According to DFT (r2SCAN), Au1 Ga4 Ir1 Y2 (Amm2, No. 38) has an EFG V_zz (Ir) of 12.1 ×10²¹ V/m², an Ir quadrupolar asymmetry parameter η_Q of 0.34, an Ir quadrupolar coupling constant C_Q (absolute value) of 239 MHz, a highest-frequency Ir NQR line of 122 MHz, an EFG V_zz (Au) of 15.1 ×10²¹ V/m² and an Au quadrupolar asymmetry parameter η_Q of 0.36.